[optB88-vdW//rev-vdW-DF2] an adlayer of atomic H on Ru(0001), 1.02 nm² cell: mean formation energy per adsorbate at 15.7 per nm², against H2(g) = -0.49 eV, mean formation energy per adsorbate at 17.7 per nm², against H2(g) = -0.41 eV, mean formation energy per adsorbate at 21.6 per nm², against H2(g) = -0.29 eV, mean formation energy per adsorbate at 23.6 per nm², against H2(g) = -0.24 eV
[HSE06 ΔSCF on r2SCAN+rVV10 geometries] amorphous Al2O3 with 7.2 OH per nm², surface Al atom (bonded to 5 O, and to P of the adsorbate; 2.0 Å below the adsorbate-free surface's top heavy atom) beside intact adsorbed PH3, coverage 0.90 per nm² (remark: its lab check passed, but had no case like this; one small patch, and a learned potential made the glass; the surface is metastable, as it has a lower form; its calibration, in a metal, may not carry over): aluminum 2p3/2 ionisation energy referred to the adsorbate-free surface's vacuum level after calibration against a single measured line = 79.82 eV
[ωB97M-V//r2SCAN+rVV10] amorphous Si3N4 with 4.3 NH2 and 4.3 NH per 100 Å² of surface, reaction PhCOOH → C7H5O2* + H* (PhCOOH = benzoic acid), A = 1.16 nm² per cell (remark: not checked against measurements; its edge-sharing tetrahedra may be unusually reactive; one patch of a glass that a learned potential made; the slab has a lower form): ΔE_rxn (separated reactants → adsorbed products) = -1.37 eV
[rev-vdW-DF2] adsorbed TaI5 on Al-terminated Al3Ta(110) (remark: some starts fell apart, so it may be short-lived): shortest Ta-Al distance (adsorbate Ta, surface Al) = 2.86 angstrom, shortest Ta-Ta bond length at the adsorbate/surface interface = 3.62 angstrom, shortest I-Al distance (adsorbate I, surface Al) = 2.65 angstrom, longest tantalum-iodine bond length in the adsorbate = 2.98 angstrom